Task: estimate the DFT-LDA result for Y8TeSeS6 (Immm, No. 71).
Answer: density of states within about 0.4 eV of the Fermi level 0.378 states/eV per atom

Q: What does r²SCAN give for a neutral W monovacancy (V_W) (site 6 of 6) in ZrTaW14 intermetallic (Cmmm, No. 65) (cell size N_atoms = 32)?
A: The largest shift of a host atom is 0.142 Å.

Task: estimate the GGA-PBEsol result for the hafnium titanium gold nitride HfTiAuN (Cmcm, No. 63).
Answer: formation energy -1.4 eV/atom

Task: estimate the GGA-PBEsol result for a (010) slab of Ga2In3P3Sb2 (Cm, No. 8) (6.3 Å thick layer).
Answer: ionization energy 5.0 eV

Task: estimate the GGA-PBEsol result for the neutral Hg self-interstitial (Hg_i) in beryllium mercury sulfide BeHgS2 (R3m, No. 160) (28-atom cell, μi = μi(pure element)).
Answer: formation energy 2.4 eV

Q: What does r²SCAN give for a neutral Pt antisite on the Ti site (Pt_Ti) in TiCo2Pt intermetallic (P42/mmc, No. 131) (32-atom cell, μi = μi(pure element)) (remark: doubtful)?
A: The formation energy is 2.0 eV.

Q: What does PET-OMAD-S (machine-learned potential) give for Mo substituting for Cu in Cu3AsS4 (P-43m) (1 in 12)?
A: The substitution energy is 0.0 eV.

Task: estimate the GGA-PBEsol result for a neutral N interstitial (N_i) in VRh3 intermetallic (P63/mmc, No. 194) (cell size N_atoms = 24).
Answer: density of states within about 0.4 eV of the Fermi level 0.746 states/eV per atom

Task: estimate the PET-OMat-S (machine-learned potential) result for a neutral In monovacancy (V_In) (site 2 of 2) in La12In3Al intermetallic (P4/mmm, No. 123) (32-atom cell, μi = μi(pure element)).
Answer: formation energy 2.6 eV

Q: What does GGA-PBEsol give for Zr2CoNiPd2Ge3 (Amm2)?
A: The calculated band gap is 0.0 eV.

Q: What does GGA-PBEsol give for a (001) slab of scandium zirconium nitride Sc2ZrN3 (Immm, No. 71) (19.1 Å thick layer)?
A: The work function is 2.3 eV.

Task: estimate the SevenNet-l3i5 (machine-learned potential) result for GeBi3O7 (C2221, No. 20).
Answer: volume 14 Å³/atom

Task: estimate the PBEsol+DMFT result for V2Ta2Si4AsP3 (I4mm, No. 107).
Answer: largest lasting moment of a d shell in the paramagnet 0.079 μB, largest instantaneous moment of a d shell 1.787 μB and mass enhancement of the quasiparticles 1.100

Q: What does WC give for a (101) film of Ti2Pd (about 12 Å thick)?
A: The work function is 2.8 eV.

Task: estimate the r²SCAN result for TlYSSe (P63mc, No. 186).
Answer: mean electron effective mass 0.46 m_e

Q: What does HSE give for a neutral P monovacancy (V_P) (site 3 of 4) in tantalum niobium phosphide TaNbP2 (C2, No. 5) (36-atom cell, μi = μi(pure element)) (remark: doubtful: it includes the strain energy of another functional's geometry)?
A: The formation energy is 4.7 eV.